Calculated properties

crystal, symmetry, system, method, remark, result
tantalum oxide (Ta2O5), "Cmmm, no. 65", "Rh incorporated on the Ta sublattice (Rh_Ta), sublattice concentration 1/12", PBEsol, -, net μ_spin per cell 2 Bohr magnetons; maximum spin magnetic moment on a single atom 0.666 Bohr magnetons
La2MgSiO6, "R-3, no. 148", "Ga incorporated on the Si sublattice (Ga_Si), sublattice concentration 1/4", r²SCAN, -, net μ_spin per cell 0.999 Bohr magnetons; maximum spin magnetic moment on a single atom 0.049 Bohr magnetons
tetragonal V2ZnO4, -, "Si incorporated on the Zn sublattice (Si_Zn), sublattice concentration 1/4", HSE12s, not the ground state, net μ_spin per cell 18 Bohr magnetons; maximum spin magnetic moment on a single atom 2.269 Bohr magnetons
yttrium scandium indium nitride (Y3Sc3In2N8), "Pm, no. 6", "neutral vacancy on the In sublattice (V_In) (site 2 of 2), 32-atom supercell", r²SCAN, "doubtful: the moment doesn't fit the electron count, so bands are partly filled on this k-mesh", net μ_spin per cell 2.712 Bohr magnetons; maximum spin magnetic moment on a single atom 0.475 Bohr magnetons
GeSi2N4, "P21/m, no. 11", "Ga incorporated on the Si sublattice (Ga_Si) (site 2 of 2), 12.5% Ga doping", PBEsol+D3(BJ), "doubtful: the moment doesn't fit the electron count, so bands are partly filled on this k-mesh", net μ_spin per cell 0.749 Bohr magnetons; maximum spin magnetic moment on a single atom 0.269 Bohr magnetons
In5Ga3Te4Se4, Cm, "neutral In vacancy (site 5 of 5), 48-atom cell", r2SCAN+rVV10, "doubtful: the moment doesn't fit the electron count, so bands are partly filled on this k-mesh", net μ_spin per cell 0.749 Bohr magnetons; maximum spin magnetic moment on a single atom 0.151 Bohr magnetons
ZnHgC4N4S4, "P1, no. 1", "neutral antisite C on the N sublattice (C_N), 28-atom supercell", BLYP, -, net μ_spin per cell 1 Bohr magnetons; maximum spin magnetic moment on a single atom 0.265 Bohr magnetons
InGaZnO4, R3m, "Ir substituting for Ga, 1 in 4", r²SCAN, -, net μ_spin per cell 2 Bohr magnetons
ScGeTaO6, P42nm, "Pb substituting for Sc, 1 in 4", r2SCAN+rVV10, doubtful, net μ_spin per cell 0.500 Bohr magnetons; maximum spin magnetic moment on a single atom 0.102 Bohr magnetons
VTe2H, "R3m, no. 160", "neutral vacancy on the vanadium sublattice (v_V), 28-atom supercell", PBEsol+SOC, "doubtful: the moment doesn't fit the electron count, so bands are partly filled on this k-mesh", net μ_spin per cell 0.874 Bohr magnetons; maximum spin magnetic moment on a single atom 0.092 Bohr magnetons; maximum magnitude of the site-projected orbital moment 0.009 Bohr magnetons
Ga3In2P3S3, "Pm, no. 6", "neutral vacancy on the P sublattice (V_P) (next to 4 Ga), 33-atom supercell", LMBJ, doubtful, net μ_spin per cell 0.339 Bohr magnetons; maximum spin magnetic moment on a single atom 0.108 Bohr magnetons
ZnSrSbF, "P4/nmm, no. 129", "neutral vacancy on the F sublattice (V_F), 32-atom supercell", r2SCAN+D3(BJ)-ATM, "doubtful: the moment doesn't fit the electron count, so bands are partly filled on this k-mesh", net μ_spin per cell 0.778 Bohr magnetons; maximum spin magnetic moment on a single atom 0.024 Bohr magnetons
In2Ga3PSb4, Cm, "neutral Sb vacancy (next to 3 Ga and 1 In), 30-atom cell", HSE06, doubtful, net μ_spin per cell 1 Bohr magnetons
titanium tin bismuth nitride (Ti4SnBiN2), "P-6m2, no. 187", "Fe incorporated on the Bi sublattice (Fe_Bi), sublattice concentration 1/4", HISS, doubtful, net μ_spin per cell 3.295 Bohr magnetons
Co4B6O13, I-43m, "Bi substituting for Co, 1 in 8", rMS-RPBEl, not the ground state, net μ_spin per cell 20 Bohr magnetons; maximum spin magnetic moment on a single atom 2.658 Bohr magnetons
W2SeTe3, P-3m1, "neutral W-on-Te antisite (site 1 of 3), 48-atom cell", r2SCAN+rVV10, doubtful, net μ_spin per cell 0.222 Bohr magnetons; maximum spin magnetic moment on a single atom 0.053 Bohr magnetons
lanthanum manganese cobalt arsenide (La2MnCo3As4), "P-4m2, no. 115", "P incorporated on the As sublattice (P_As) (site 2 of 3), sublattice concentration 1/16", r²SCAN, not the ground state, net μ_spin per cell 20.94 Bohr magnetons
orthorhombic Sb2S3, -, "C incorporated on the S sublattice (C_S) (2-fold site), sublattice concentration 1/24", r2SCAN+rVV10, "doubtful: the moment doesn't fit the electron count, so bands are partly filled on this k-mesh", net μ_spin per cell 1.557 Bohr magnetons; maximum spin magnetic moment on a single atom 0.566 Bohr magnetons
chalcopyrite ZnSiAs2, "I-42d, no. 122", "Mn incorporated on the Si sublattice (Mn_Si), sublattice concentration 1/10", r²SCAN, -, net μ_spin per cell 3 Bohr magnetons; maximum spin magnetic moment on a single atom 3.730 Bohr magnetons
SnCdGe2O7, "Imma, no. 74", "Ag incorporated on the Cd sublattice (Ag_Cd), sublattice concentration 1/4", HSE06, -, net μ_spin per cell 1 Bohr magnetons; maximum spin magnetic moment on a single atom 0.517 Bohr magnetons
lanthanum zirconium oxide (La2Zr2O7), "Fd-3m, no. 227", "Ti incorporated on the La sublattice (Ti_La), sublattice concentration 1/8", mBEEF, -, net μ_spin per cell 1.001 Bohr magnetons; maximum spin magnetic moment on a single atom 0.871 Bohr magnetons
M-type TaLuO4, "C2/c, no. 15", "Re incorporated on the Lu sublattice (Re_Lu), sublattice concentration 1/4", r2SCAN+D3(BJ), -, net μ_spin per cell 2 Bohr magnetons; maximum spin magnetic moment on a single atom 1.205 Bohr magnetons
wolframite-type NiMoO4, P2/c, "Ca substituting for Mo, 12.5% Ca", PBEsol, not the ground state, net μ_spin per cell 11.92 Bohr magnetons; maximum spin magnetic moment on a single atom 1.404 Bohr magnetons
ilmenite-type SnCaO3, -, "Ir incorporated on the Sn sublattice (Ir_Sn), sublattice concentration 1/8", r2SCAN+D3(BJ), -, net μ_spin per cell 1 Bohr magnetons
strontium calcium oxide (Sr5CaO6), "C2/m, no. 12", "P incorporated on the O sublattice (P_O) (site 2 of 2), sublattice concentration 1/24", vdW-DF, -, net μ_spin per cell 1 Bohr magnetons; maximum spin magnetic moment on a single atom 0.578 Bohr magnetons
barium titanium nitride (BaTiN2), "P4/nmm, no. 129", "vanadium incorporated on the Ti sublattice, sublattice concentration 1/8", r²SCAN, "doubtful: the moment doesn't fit the electron count, so bands are partly filled on this k-mesh", net μ_spin per cell 0.778 Bohr magnetons; maximum spin magnetic moment on a single atom 0.571 Bohr magnetons
zirconium titanium tin selenide (ZrTiSn2Se8), "P3m1, no. 156", "neutral vacancy on the Sn sublattice (V_Sn) (site 2 of 2), 48-atom supercell", r2SCAN+D3(BJ), "doubtful: the moment doesn't fit the electron count, so bands are partly filled on this k-mesh", net μ_spin per cell 3.779 Bohr magnetons; maximum spin magnetic moment on a single atom 0.474 Bohr magnetons
lithium scandium niobium oxide (LiSc2NbO6), "R3, no. 146", "Pb incorporated on the Li sublattice (Pb_Li), sublattice concentration 1/4", r²SCAN, -, net μ_spin per cell 1 Bohr magnetons; maximum spin magnetic moment on a single atom 0.394 Bohr magnetons
intermetallic Rh7Co, "Fm-3m, no. 225", "Ag incorporated on the Rh sublattice (Ag_Rh) (next to 12 Rh), sublattice concentration 1/28", r²SCAN, not the ground state; doubtful, net μ_spin per cell 16.75 Bohr magnetons
calcium lanthanum oxide (CaLa2O4), "Fd-3m, no. 227", "neutral vacancy on the La sublattice (V_La), 28-atom supercell", TASK, -, net μ_spin per cell 3.001 Bohr magnetons; maximum spin magnetic moment on a single atom 0.530 Bohr magnetons
Sn2Hf2S5Se3, "Pm, no. 6", "Sb incorporated on the S sublattice (Sb_S) (site 2 of 5), sublattice concentration 1/10", r2SCAN+rVV10, doubtful, net μ_spin per cell 0.333 Bohr magnetons; maximum spin magnetic moment on a single atom 0.083 Bohr magnetons
orthorhombic CuGeO3, "Pmma, no. 51", "Se incorporated on the Ge sublattice (Se_Ge), 12.5% Se doping", PBEsol+SOC, "not the ground state; doubtful: the moment doesn't fit the electron count, so bands are partly filled on this k-mesh", net μ_spin per cell 4.774 Bohr magnetons; maximum spin magnetic moment on a single atom 0.535 Bohr magnetons; maximum magnitude of the site-projected orbital moment 0.052 Bohr magnetons